At the DFT-PBE level, rhombohedral NiMnCr2O6 (space group R3) shows a density of 5.39 g/cm³, an energy above competing phases of 23 meV/atom and a cohesive energy of 5.20 eV/atom.

At the DFT (r2SCAN) level, tetragonal RbNi(CN)2Cl (space group I4/mmm) shows a formation energy of -0.5 eV/atom.

At the DFT (r2SCAN) level, tetragonal TlAgF6 (space group P42/m) shows a formation energy of -1.5 eV/atom.

According to G0W0@r2SCAN, orthorhombic lithium beryllium phosphate (space group Pna21) has a least direct gap by G0W0 from r2SCAN of 10.26 eV and an excess of the least direct gap over the band gap by G0W0 from r2SCAN of 0.08 eV.